Calculated properties

compound & space group & method & result \\
\hline
hexagonal TmFe6Sn6 & P6/mmm & r2SCAN & E$_{f}$ -0.07 eV atom⁻¹ \\
LaRhAl$_{2}$ & Cmcm & r2SCAN & V/N 20.7 Å³/atom \\